With r2SCAN+D3(BJ), we obtain for HfZrTiS₆ (P3m1) (+0.75% uniaxial strain along [11-20]) (remark: doubtful) a computed smallest direct gap of 0.639 eV. Calculations on Mo$_{6}$Ta$_{4}$TiZr (#12) (external pressure of 2.5 GPa) with DFT-r2SCAN yield a longest distance from Ta to its first shell of neighbours of 2.794 Å and a change in volume of -1.169 %.